{"formula": "AgAlSiTe4", "sg": "I-4", "xc": "r2SCAN+rVV10", "ρ [g/cm^3]": 5.26, "energy relative to competing phases [meV atom⁻¹]": -7, "atomisation energy per atom [eV atom⁻¹]": 3.38}
{"formula": "trigonal Hf8Ti24CuC20S16", "sg": "P3m1", "xc": "r²SCAN", "ρ [g/cm^3]": 6.13, "energy relative to competing phases [meV atom⁻¹]": 75, "atomisation energy per atom [eV atom⁻¹]": 6.58, "density of states at the Fermi level [per eV per atom]": 0.29}
{"formula": "monoclinic Sr9Ho2Bi2Se9 (strontium holmium bismuth selenide)", "sg": "C2/m", "xc": "r²SCAN", "ρ [g/cm^3]": 5.48}
{"formula": "tetragonal Pb15PtS32 (lead platinum sulfide)", "sg": "I4", "xc": "HSE", "ρ [g/cm^3]": 6.22, "energy relative to competing phases [meV atom⁻¹]": 70}
{"formula": "tetragonal Cr2Si (chromium silicide)", "sg": "I4/mmm", "xc": "revTPSS", "ρ [g/cm^3]": 6.50, "density of states at the Fermi level [per eV per atom]": 0.60}
{"formula": "inverse spinel nickel gallate", "sg": "P4122", "xc": "r2SCAN+U", "ρ [g/cm^3]": 6.16, "energy relative to competing phases [meV atom⁻¹]": -45}
{"formula": "tetragonal KPt5Ge2 (potassium platinum germanide)", "sg": "I4/mcm", "xc": "r²SCAN", "ρ [g/cm^3]": 11.11, "energy relative to competing phases [meV atom⁻¹]": 540, "atomisation energy per atom [eV atom⁻¹]": 4.49, "density of states at the Fermi level [per eV per atom]": 0.46}
{"formula": "cubic Ru2HfSi (ruthenium hafnium silicide)", "sg": "Fm-3m", "xc": "r²SCAN", "ρ [g/cm^3]": 11.72, "energy relative to competing phases [meV atom⁻¹]": -88, "atomisation energy per atom [eV atom⁻¹]": 6.78}
{"formula": "monoclinic Pb2Mn3O8 (lead manganese oxide)", "sg": "C2/m", "xc": "r2SCAN+U", "ρ [g/cm^3]": 6.77, "energy relative to competing phases [meV atom⁻¹]": 0}
{"formula": "TaSe5", "sg": "Cmcm", "xc": "r2SCAN+D4", "ρ [g/cm^3]": 6.34, "energy relative to competing phases [meV atom⁻¹]": 71, "density of states at the Fermi level [per eV per atom]": 0.24}
{"formula": "VCr2C2H", "sg": "P-3m1", "xc": "r²SCAN", "ρ [g/cm^3]": 5.84, "energy relative to competing phases [meV atom⁻¹]": 29, "atomisation energy per atom [eV atom⁻¹]": 5.10, "density of states at the Fermi level [per eV per atom]": 0.41}
{"formula": "triclinic TiO3H4F2", "sg": "P-1", "xc": "r2SCAN+rVV10", "ρ [g/cm^3]": 2.47, "energy relative to competing phases [meV atom⁻¹]": 56, "atomisation energy per atom [eV atom⁻¹]": 4.47}
{"formula": "trigonal CsHfReN4 (cesium hafnium rhenium nitride)", "sg": "P-3", "xc": "r2SCAN+rVV10", "ρ [g/cm^3]": 6.53, "energy relative to competing phases [meV atom⁻¹]": 81, "atomisation energy per atom [eV atom⁻¹]": 5.76}
{"formula": "La3AlO", "sg": "Pm-3m", "xc": "r²SCAN", "ρ [g/cm^3]": 5.97, "energy relative to competing phases [meV atom⁻¹]": -32, "atomisation energy per atom [eV atom⁻¹]": 5.10, "density of states at the Fermi level [per eV per atom]": 0.48}
{"formula": "trigonal intermetallic Fe2VAl", "sg": "P-3m1", "xc": "r²SCAN", "ρ [g/cm^3]": 6.94, "energy relative to competing phases [meV atom⁻¹]": 33, "atomisation energy per atom [eV atom⁻¹]": 4.63}
{"formula": "tetragonal intermetallic Hf2MnHg2", "sg": "I4/mmm", "xc": "r²SCAN", "ρ [g/cm^3]": 14.11, "energy relative to competing phases [meV atom⁻¹]": 104, "atomisation energy per atom [eV atom⁻¹]": 3.40, "density of states at the Fermi level [per eV per atom]": 0.50}